In₃Ga₂AlSb₆ in P-4m2, No. 115, B dopant on a Ga site, 1/4 substitution by GGA-PBEsol → computed energy separation between the highest filled and lowest empty states 0.000 eV
ZrTaAu₈ in Cmmm, No. 65 by PET-OMAD-S (machine-learned potential) → V/N 17.4 Å^3/atom
AlInB6N6P2 in C2 by rev-vdW-DF2 → ΔHf -0.52 eV atom⁻¹
Cs₂NbBr₂I₄ in C2/m, No. 12, (110) face, film thickness 6.8 Å by GGA-PBEsol → computed electronic band gap 0.00 eV
Pb7S4Se3 in C2/m, P substituting for Se (site 2 of 2), 1 in 9 by HSE (remark: doubtful: the k-mesh, or the interpolation on it, may be too coarse) → computed largest eigenvalue gap in the neighborhood of the Fermi level 0.685 eV
Li₃MgAl₄ in P-4m2, No. 115, neutral antisite Mg on the Al sublattice (next to 4 Al and 8 Li), 32-atom host supercell by GGA-PBEsol (remark: doubtful: it relaxed to a cell whose proportions differ from the given one's by over 8%) → average DOS within approximately ±0.4 eV of the Fermi level 0.353 states/eV per atom
fluorite-type nickel disilicide, Co dopant on a Si site, 1/32 substitution by HSE (remark: doubtful) → ΔE_sub -0.37 eV
PdNi2 in Immm by GGA-PBEsol → bulk modulus B 213 GPa
ordered MoSe₁.₆Te₀.₄, neutral missing Se atom (site 7 of 8) in a sheet, 30-atom supercell, referenced to the pure elements by r²SCAN → E_form 2.92 eV
NaLiCuAs in Ama2, No. 40 by PET-MAD-S 1.6 (machine-learned potential) → Voigt–Reuss–Hill shear modulus 17.28 GPa, Hill-averaged Young's modulus 44.71 GPa, highest Γ-point phonon frequency of the simulation cell 304.3 cm-1, mixing energy relative to Na₂CuAs and Li₂CuAs in the Cmcm structure 33.97 meV atom⁻¹, Poisson's ratio (Hill) 0.294, longitudinal sound velocity vl (polycrystalline) 3.943 km/s
Ba₃FeTa₂O₉ in P-3m1, No. 164, neutral antisite Fe on the Ta sublattice, 30-atom host supercell by HSE → net magnetic moment of the simulation cell (spin only) 15 μB, maximum local spin moment 4.182 μB
CoRe₂O₈ in P-3m1, No. 164, 2D form, 2-layer stack by r2SCAN+rVV10 → total magnetic moment per atom 0.27 μ_B/atom
Na₂CdBr₄ in Cmmm, No. 65, neutral antisite Cd on the Na sublattice, 28-atom supercell, referenced to the pure elements by BEEF-vdW (remark: doubtful: it includes the strain energy of another functional's geometry) → E_form 3.12 eV
SrNb₆Sn₆ in P6/mmm, No. 191 by r2SCAN-L → average DOS within approximately ±0.4 eV of the Fermi level 0.566 states/eV per atom
ordered YZn₂Ga₀.₅Al₁.₅ in P-4m2, No. 115 by LDA → average DOS within approximately ±0.4 eV of the Fermi level 0.250 states/eV per atom
Zr₈N₂O in C2/m, No. 12, neutral missing Zr atom (3-fold site), 33-atom supercell, referenced to the pure elements by r²SCAN → E_form 4.34 eV
NaRhS₂ in R-3m, No. 166, neutral antisite Rh on the S sublattice, 28-atom host supercell by HSE (remark: doubtful) → computed largest eigenvalue gap in the neighborhood of the Fermi level 1.720 eV
BeLa₃AlS₇ in P6₃, No. 173 by HISS → computed largest eigenvalue gap in the neighborhood of the Fermi level 3.445 eV, computed energy separation between the highest filled and lowest empty states 3.445 eV
Sr₂Cu in Pnma, No. 62 by MACE-MPA-0 (machine-learned potential) (remark: without LO-TO splitting) → highest Γ-point phonon frequency 165 cm-1
Ti₄Nb₂CN₅ in C2/m, No. 12 by PBEsol+DMFT → maximum PM-phase persistent d-shell moment 0.081 μB, highest instantaneous on-site magnetic moment of the d electrons 1.616 μB
WCr₃ in Fm-3m, No. 225, (110) face, film thickness 10.3 Å by GGA-PBEsol → average DOS within approximately ±0.2 eV of the Fermi level 0.940 states/eV per atom
SrHf3N4 in P63/mmc, P substituting for N (6-fold site), 1 in 24 by r²SCAN → ΔE_sub 2.88 eV
Ta₂Mo₅ in R-3m, No. 166, (0001) face, film thickness 6.4 Å by HSE → work function 4.02 eV
Sn3Ge5 in P-4m2, Sb substituting for Ge (next to 2 Ge and 2 Sn), 1 in 20 by HSE → average DOS within approximately ±0.4 eV of the Fermi level 0.122 states/eV per atom
Zr₆FeBi₂ in P31m, No. 157, Sn dopant on a Bi site, 1/6 substitution by LDA (remark: doubtful: the cells may differ in a second way, such as a distortion that only some of them made, so their differences needn't come from the stated change) → average DOS within approximately ±0.4 eV of the Fermi level 0.998 states/eV per atom
CaScSe2, (100) film, about 8 Å thick ({110} on the underlying cubic axes), with Ba for the outermost Ca by r²SCAN → work function 2.17 eV
alpha-Sr₂VO₄ in I4/mmm, No. 139, (100) face, film thickness 9.4 Å by r2SCAN+rVV10 → total magnetic moment per atom 0.14 μ_B/atom
In2AlF6 in C2/m, (010) surface, 7.2 Å film by LDA (remark: doubtful) → work function 6.04 eV
Cs2OsO2F4 in I4/mmm, N substituting for O, 1 in 8 by HSE (remark: doubtful: the result may have an error that comes from the set-up or the analysis) → maximum local spin moment 0.461 μB
ZrTi2Co2Si3 in Cmcm by HSE → ΔHf -0.70 eV atom⁻¹
LuCuSi in P6₃/mmc, No. 194, (11-20) face, film thickness 8.1 Å by r2SCAN+SOC → work function 3.91 eV
VCr5Pd2 in P-4m2 by r²SCAN → Debye temperature from elastic constants 404.4 K